{"formula": "Cu3Rh", "sg": "Pmm2", "xc": "HISS", "density of electronic states g(E) within roughly 0.2 eV on either side of the Fermi level [states/eV per atom]": 0.461}
{"formula": "Ga2In", "sg": "Fd-3m", "xc": "PBEsol+SOC", "density of electronic states g(E) within roughly 0.2 eV on either side of the Fermi level [states/eV per atom]": 0.435}
{"formula": "CrFeMn2Ta2", "sg": "C2/m", "xc": "r2SCAN", "remark": "doubtful", "density of electronic states g(E) within roughly 0.2 eV on either side of the Fermi level [states/eV per atom]": 0.756, "DOS spin polarization near E_F [%]": 7.30, "maximum spin magnetic moment on a single atom [μB]": 2.305}
{"formula": "Ir2MoTa", "sg": "Cmmm", "xc": "AM05", "density of electronic states g(E) within roughly 0.2 eV on either side of the Fermi level [states/eV per atom]": 0.746, "average electron speed at the Fermi level [10⁵ m/s]": 5.279}
{"formula": "CaGe2Zn2", "sg": "I4/mmm", "xc": "HSE12", "density of electronic states g(E) within roughly 0.2 eV on either side of the Fermi level [states/eV per atom]": 0.139}
{"formula": "AlCu2", "sg": "I4/mmm", "xc": "PBEsol", "density of electronic states g(E) within roughly 0.2 eV on either side of the Fermi level [states/eV per atom]": 0.248, "average electron speed at the Fermi level [10⁵ m/s]": 9.913}
{"formula": "CuRh", "sg": "P4/nmm", "xc": "PBEsol", "density of electronic states g(E) within roughly 0.2 eV on either side of the Fermi level [states/eV per atom]": 1.001, "average electron speed at the Fermi level [10⁵ m/s]": 2.873, "VRH shear modulus G [GPa]": 93.09, "E_VRH [GPa]": 244.0, "C11 [GPa]": 348.8, "C12 [GPa]": 141.6}
{"formula": "BiIn2N", "sg": "P4/nmm", "xc": "r2SCAN+SOC", "density of electronic states g(E) within roughly 0.2 eV on either side of the Fermi level [states/eV per atom]": 0.412}